First-principles data

Compound; Symmetry; Theory; Result
tetragonal FeTiSbO6; P42nm, no. 102; r2SCAN+U; "electron density-of-states effective mass 4.0 m_0; effective density of states for electrons at room temperature 2e+20 cm⁻³; spacing of the two lowest conduction bands in the spin channel of the CBM 0.22 eV; mh* 1.7 m_0; hole density-of-states effective mass 1.7 m_0; valence-band effective DOS at room temperature 5.5e+19 cm⁻³"
orthorhombic CsGdMgTe3; Cmcm, no. 63; r2SCAN+rVV10; "electron density-of-states effective mass 19 m_0; effective density of states for electrons at room temperature 2.1e+21 cm⁻³; spacing of the two lowest conduction bands in the spin channel of the CBM 0.00 eV; mh* 0.66 m_0; hole density-of-states effective mass 1.0 m_0; valence-band effective DOS at room temperature 2.7e+19 cm⁻³"
triclinic C14H12N2O3S; P-1, no. 2; r2SCAN+rVV10; "electron density-of-states effective mass 2.7 m_0; effective density of states for electrons at room temperature 1.1e+20 cm⁻³; ΔE to next CB 0.06 eV; mh* 4.0 m_0; hole density-of-states effective mass 4.3 m_0; valence-band effective DOS at room temperature 2.2e+20 cm⁻³"
monoclinic CsTc3Se4Br2; P21/c, no. 14; r2SCAN+rVV10; "electron density-of-states effective mass 2.7 m_0; effective density of states for electrons at room temperature 1.1e+20 cm⁻³; ΔE to next CB 0.00 eV; mh* 1.8 m_0; hole density-of-states effective mass 2.4 m_0; valence-band effective DOS at room temperature 9.6e+19 cm⁻³"
rhombohedral UCmO4; R-3m, no. 166; r2SCAN+U; "electron density-of-states effective mass 7.5 m_0; effective density of states for electrons at room temperature 5.1e+20 cm⁻³; spacing of the two lowest conduction bands in the spin channel of the CBM 0.03 eV; mh* 3.9 m_0; hole density-of-states effective mass 4.1 m_0; valence-band effective DOS at room temperature 2.1e+20 cm⁻³"
tetragonal Cu4HfTe4; I-42m, no. 121; r2SCAN+rVV10; "electron density-of-states effective mass 2.1 m_0; effective density of states for electrons at room temperature 7.6e+19 cm⁻³; ΔE to next CB 0.08 eV; mh* 0.79 m_0; hole density-of-states effective mass 1.7 m_0; valence-band effective DOS at room temperature 5.6e+19 cm⁻³"
trigonal As2Se3; P-3m1, no. 164; r2SCAN+rVV10; "electron density-of-states effective mass 0.34 m_0; effective density of states for electrons at room temperature 5e+18 cm⁻³; ΔE to next CB 0.32 eV; mh* 0.47 m_0; hole density-of-states effective mass 2.0 m_0; valence-band effective DOS at room temperature 7.3e+19 cm⁻³"
FeAl2TeO8; Cmmm; r2SCAN+U; "electron density-of-states effective mass 7.7 m_0; effective density of states for electrons at room temperature 5.3e+20 cm⁻³; spacing of the two lowest conduction bands in the spin channel of the CBM 0.01 eV; mh* 1.6 m_0; hole density-of-states effective mass 1.5 m_0; valence-band effective DOS at room temperature 4.8e+19 cm⁻³"
trigonal CaMg2BiP; P3m1, no. 156; r2SCAN+rVV10; "electron density-of-states effective mass 2.2 m_0; effective density of states for electrons at room temperature 8e+19 cm⁻³; ΔE to next CB 1.06 eV; mh* 0.46 m_0; hole density-of-states effective mass 0.95 m_0; valence-band effective DOS at room temperature 2.3e+19 cm⁻³"
orthorhombic MnSc2NpO8; Cmmm, no. 65; DFT (r2SCAN); "electron density-of-states effective mass 2.4 m_0; effective density of states for electrons at room temperature 9.3e+19 cm⁻³; spacing of the two lowest conduction bands in the spin channel of the CBM 0.00 eV; mh* 23 m_0; hole density-of-states effective mass 13 m_0; valence-band effective DOS at room temperature 1.2e+21 cm⁻³"
monoclinic CsCrP2Se7; C2, no. 5; r2SCAN+rVV10; "electron density-of-states effective mass 1.7 m_0; effective density of states for electrons at room temperature 5.4e+19 cm⁻³; spacing of the two lowest conduction bands in the spin channel of the CBM 0.05 eV; mh* 6.6 m_0; hole density-of-states effective mass 5.3 m_0; valence-band effective DOS at room temperature 3.1e+20 cm⁻³"
cubic Ra2NpPuO6; Fm-3m, no. 225; DFT (r2SCAN); "electron density-of-states effective mass 6.0 m_0; effective density of states for electrons at room temperature 3.7e+20 cm⁻³; spacing of the two lowest conduction bands in the spin channel of the CBM 0.38 eV; mh* 14 m_0; hole density-of-states effective mass 9.0 m_0; valence-band effective DOS at room temperature 6.7e+20 cm⁻³"
trigonal K2ZrAs2O6; P-3m1, no. 164; DFT (r2SCAN); "electron density-of-states effective mass 2.6 m_0; effective density of states for electrons at room temperature 1.1e+20 cm⁻³; ΔE to next CB 0.48 eV; mh* 1.6 m_0; hole density-of-states effective mass 1.6 m_0; valence-band effective DOS at room temperature 5e+19 cm⁻³"
orthorhombic FeSe2O5; Pbcn, no. 60; r2SCAN+U; "electron density-of-states effective mass 2.1 m_0; effective density of states for electrons at room temperature 7.5e+19 cm⁻³; spacing of the two lowest conduction bands in the spin channel of the CBM 0.19 eV; hole density-of-states effective mass 24 m_0; valence-band effective DOS at room temperature 2.9e+21 cm⁻³; spacing between the uppermost valence band and the next one of like spin 0.00 eV"
Mg2MnTiN4; P2/m; DFT (r2SCAN); "electron density-of-states effective mass 1.4 m_0; effective density of states for electrons at room temperature 4.2e+19 cm⁻³; spacing of the two lowest conduction bands in the spin channel of the CBM 0.61 eV; mh* 0.76 m_0; hole density-of-states effective mass 0.94 m_0; valence-band effective DOS at room temperature 2.3e+19 cm⁻³"
BaIn2P2; P21/m; r2SCAN+rVV10; "electron density-of-states effective mass 0.52 m_0; effective density of states for electrons at room temperature 9.3e+18 cm⁻³; ΔE to next CB 0.28 eV; mh* 0.68 m_0; hole density-of-states effective mass 0.94 m_0; valence-band effective DOS at room temperature 2.3e+19 cm⁻³"
β-ZnMoO4; -; DFT (r2SCAN); "electron density-of-states effective mass 1.3 m_0; effective density of states for electrons at room temperature 3.8e+19 cm⁻³; ΔE to next CB 0.65 eV; mh* 2.5 m_0; hole density-of-states effective mass 7.0 m_0; valence-band effective DOS at room temperature 4.6e+20 cm⁻³"
orthorhombic TiOF2; C2221, no. 20; DFT (r2SCAN); "electron density-of-states effective mass 12 m_0; effective density of states for electrons at room temperature 1e+21 cm⁻³; ΔE to next CB 0.00 eV; mh* 9.9 m_0; hole density-of-states effective mass 22 m_0; valence-band effective DOS at room temperature 2.6e+21 cm⁻³"
orthorhombic Cd2BeO3; Cmc21, no. 36; DFT (r2SCAN); "electron density-of-states effective mass 0.26 m_0; effective density of states for electrons at room temperature 3.4e+18 cm⁻³; ΔE to next CB 3.86 eV; mh* 1.6 m_0; hole density-of-states effective mass 3.8 m_0; valence-band effective DOS at room temperature 1.8e+20 cm⁻³"
trigonal Ba3Fe2NpO9; P-3m1, no. 164; r2SCAN+U; "electron density-of-states effective mass 38 m_0; effective density of states for electrons at room temperature 5.8e+21 cm⁻³; spacing of the two lowest conduction bands in the spin channel of the CBM 0.00 eV; hole density-of-states effective mass 28 m_0; valence-band effective DOS at room temperature 3.7e+21 cm⁻³; spacing between the uppermost valence band and the next one of like spin 0.22 eV"
ZnB12H12; P-1; r2SCAN+rVV10; "electron density-of-states effective mass 4.0 m_0; effective density of states for electrons at room temperature 2e+20 cm⁻³; ΔE to next CB 0.00 eV; mh* 6.0 m_0; hole density-of-states effective mass 11 m_0; valence-band effective DOS at room temperature 9.2e+20 cm⁻³"
tetragonal KIBr; I4/mmm, no. 139; r2SCAN+rVV10; "electron density-of-states effective mass 1.1 m_0; effective density of states for electrons at room temperature 3e+19 cm⁻³; ΔE to next CB 2.34 eV; mh* 1.8 m_0; hole density-of-states effective mass 6.1 m_0; valence-band effective DOS at room temperature 3.8e+20 cm⁻³"
monoclinic BaUMoO6; C2/c, no. 15; r2SCAN+U; "electron density-of-states effective mass 31 m_0; effective density of states for electrons at room temperature 4.3e+21 cm⁻³; spacing of the two lowest conduction bands in the spin channel of the CBM 0.00 eV; mh* 4.6 m_0; hole density-of-states effective mass 5.8 m_0; valence-band effective DOS at room temperature 3.5e+20 cm⁻³"
triclinic FrSbO(OH)4; P-1, no. 2; DFT (r2SCAN); "electron density-of-states effective mass 0.44 m_0; effective density of states for electrons at room temperature 7.4e+18 cm⁻³; ΔE to next CB 2.25 eV; mh* 18 m_0; hole density-of-states effective mass 15 m_0; valence-band effective DOS at room temperature 1.4e+21 cm⁻³"